Formula, Space group, Case, Method, Remark, Result, experiment
MnRh2Ga, Fm-3m, -, HSE06, -, density of states within about 0.4 eV of the Fermi energy 0.297 states/eV per atom; spin polarization near the Fermi level 11.62 %; maximum site-projected spin moment 4.211 μB, -
wurtzite BP, P63mc, "Te substituting for P, 1 in 18", r2SCAN, -, unit cell dimension a 3.223 Å; unit cell dimension c 5.310 Å; average distance from the dopant site to its 4 nearest neighbors 2.188 Å; relative change in volume per atom 2.620 %, -
In4Ga2AlP7, R3m, "neutral vacancy on the P sublattice (site 3 of 7), pure-element reservoirs, 42-atom supercell", AM05, doubtful: it includes the strain energy of another functional's geometry, formation energy 2.25 eV, -
VNiGe, P21/m, -, MACE-MPA-0 (machine-learned potential), -, volume per atom 12.9 Å³/atom, -
Ta2VO6, P42/mnm, "(100) surface, 9.5 Å film", PBEsol, not the ground state, E_vac − E_F 4.88 eV, -
ScCo2NiC, P4/mmm, "neutral Co-on-Ni antisite defect, pure-element reservoirs, 30-atom supercell", optB88-vdW, doubtful: it includes the strain energy of another functional's geometry, formation energy -0.13 eV, -
Sc4Zn3Si, R-3m, "(10-10) surface plane, film thickness 4.0 Å", r²SCAN+D3(BJ), -, theoretical bandgap energy 0.00 eV, -
CaCo2As2, I4/mmm, "(101) surface, 11.0 Å film", PBEsol, -, mean nearest-neighbour distance 2.387 Å; distance between the top and bottom atomic planes of the slab 10.21 Å; min. internuclear distance 2.197 Å, -
Cd5S2Te3, Imm2, -, PBEsol, -, volume per atom 30.0 Å³/atom, -
La2Co2O5, C2/c, -, HISS, -, maximum site-projected spin moment 2.637 μB, -
nevskite (BiSe), P-3m1, "Si substituting for Bi (site 2 of 3), 5.56% Si", r²SCANh, -, theoretical maximum gap around the Fermi energy 0.274 eV; theoretical HOMO-LUMO energy gap ΔE_HL 0.000 eV, -
MgTi3C, Pm-3m, "In-for-Mg substitution, on 1 of 8 sublattice sites", r²SCAN+SOC, doubtful: it includes the strain energy of another functional's geometry, substitution energy E_sub -1.47 eV, -
HgTeSe2, C2/m, "2D sheet, number of layers: 5", rVV10, -, ionization potential (IP) 5.12 eV, -
AlSb, P42/mnm, "neutral vacancy on the Al sublattice, periodic cell with 32 atoms", r2SCAN, -, theoretical maximum gap around the Fermi energy 0.922 eV; theoretical HOMO-LUMO energy gap ΔE_HL 0.000 eV, "undoped AlSb (phase not stated): band gap 1.6 eV (indirect, approximate absorption edge, optical absorption)"
Zr2Ti3Ir, R-3m, "W-for-Ti substitution, on 1 of 12 sublattice sites", HSE06, -, substitution energy E_sub 0.25 eV, -
Nb7Ir6, R-3m, -, v2-sregTM, -, density of states within about 0.4 eV of the Fermi energy 0.854 states/eV per atom, -
MoNiCu2, P4mm, "(110) surface plane, film thickness 3.7 Å", MS-PBEl, -, density of states within about 0.2 eV of the Fermi energy 0.634 states/eV per atom, -
ordered Cd0.4Zn0.6S0.8Se0.2, I-4m2, -, N12, doubtful: it includes the strain energy of another functional's geometry, E_f -0.64 eV per atom, -
alpha′-Ag3In, Pm-3m, "(111) surface plane, film thickness 9.6 Å", BEEF-vdW, -, γ_surf 0.59 J/m^2, -
Ca2Nb3O8, C2/m, "neutral vacancy on the Nb sublattice (site 2 of 2), pure-element reservoirs, 26-atom supercell", LDA, doubtful: it includes the strain energy of another functional's geometry, formation energy 1.42 eV, -
Au4Ag2CdSn2, Cm, -, HSE06, -, volume per atom 19.9 Å³/atom, -
NbCl3I, C2/m, "Se-for-Cl substitution (2-fold site), on 1 of 18 sublattice sites", HSE06+D3(BJ), doubtful, theoretical maximum gap around the Fermi energy 0.676 eV, -
Sc2Te3, Immm, "(010) surface plane, film thickness 14.4 Å", vdW-DF-cx, doubtful: it includes the strain energy of another functional's geometry, γ_surf 0.47 J/m^2, -
benitoite-type BaSi4O9, -, "Ru-for-Si substitution (4-fold site), on 1 of 8 sublattice sites", PBEsol, -, theoretical HOMO-LUMO energy gap ΔE_HL 1.121 eV, -
GaNbO4, Pnc2, "(010) surface plane, film thickness 9.3 Å", optPBE-vdW, -, ionization potential (IP) 8.88 eV, -
TaPd7, C2/m, "neutral vacancy on the Pd sublattice (next to 12 Pd), supercell of 32 atoms, under palladium-rich conditions", r2SCAN, -, formation energy 1.48 eV, -
Zr3RhNi2Ga3, P-62m, "(10-10) surface plane, film thickness 17.9 Å", HISS, -, theoretical bandgap energy 0.00 eV, -
ScNb2Si2, P4/mbm, "(100) surface plane, film thickness 6.9 Å", HISS, doubtful: it includes the strain energy of another functional's geometry, γ_surf 2.84 J/m^2, -
Mg3Cd2ZnTe6, P-4m2, "Bi-for-Te substitution (site 2 of 3), on 1 of 24 sublattice sites", DSH, doubtful, theoretical maximum gap around the Fermi energy 1.144 eV; net spin magnetic moment per cell 1 μB; maximum site-projected spin moment 0.311 μB, -
Hf2ZrN2, R3m, "neutral vacancy on the Hf sublattice (site 1 of 2), periodic cell with 35 atoms", HSE06, "doubtful: the average over energy may be far from the value at the Fermi level itself, and can even change the other way", density of states within about 0.4 eV of the Fermi energy 0.401 states/eV per atom, -
Cs2AgAuTe2, P-6m2, "(11-20) surface plane, film thickness 9.5 Å", revTPSS, doubtful: it includes the strain energy of another functional's geometry, γ_surf 0.17 J/m^2, -
ScAl5N6, P3m1, "neutral vacancy on the Al sublattice (site 4 of 5), pure-element reservoirs, 48-atom supercell", r2SCAN, -, formation energy 9.07 eV, -